DFT results

| Crystal | Symmetry | Theory | Result |
|---|---|---|---|
| AgAuMn | I4mm | r2SCAN | volume 16.7 Å^3/atom |
| Br₄Hg₂InTl | P1 | r²SCAN+rVV10 | distance to the convex hull 96 meV atom⁻¹; cohesive energy Ec 2.21 eV atom⁻¹; crystal density 6.46 g cm⁻³; heat of formation with spin-orbit effects included -0.614 eV atom⁻¹ |
| CrGa₂Ir₂NiTi₂ | P4̄m2 | r2SCAN | magnetisation μ0M 0.11 T; Fermi-level spin polarization 0.0 % |
| AgSbF₆ (silver hexafluoroantimonate(V)) | R3̄ | r2SCAN | conduction-band effective mass parallel to the ab plane 0.67 mₑ; electron effective mass along [001] 0.60 mₑ |